Ga5InPAs5 (space group Cm), neutral antisite P on the Ga sublattice (P(Ga)) (site 2 of 5), 36-atom cell
functional: mBJ
remark: doubtful
M_tot per cell: 0.000 μ_B

(001)-oriented rutile-type ruthenium dioxide surface, 7.8 Å film
functional: PBE
density of electronic states g(E) within roughly 0.2 eV on either side of the Fermi level: 0.515 states/eV per atom

SbAs, (11-20) film, about 10 Å thick
functional: PBE
theoretical bandgap: 0.00 eV

(010)-oriented baddeleyite-type hafnium oxide surface, 10.4 Å film
functional: HSE06@PBE
VBM depth below vacuum: 4.84 eV

(0001)-oriented Ru9Nb2Ta surface (space group P-3m1), 20.0 Å film
functional: MACE-MPA-0 (machine-learned potential)
surface energy per unit area: 2.23 J m⁻²

Hf3Ti2N5 (space group C2/m), O substituting for N (site 1 of 3), 1 in 15
functional: r2SCAN
remark: doubtful: it includes the strain energy of another functional's geometry
ΔE_sub: -1.27 eV

TaZrC2 (space group R-3m)
functional: r2SCAN
density of electronic states g(E) within roughly 0.4 eV on either side of the Fermi level: 0.261 states/eV per atom

Al4Te2SeS, 2D form
functional: LDA
CBM depth below vacuum: 4.00 eV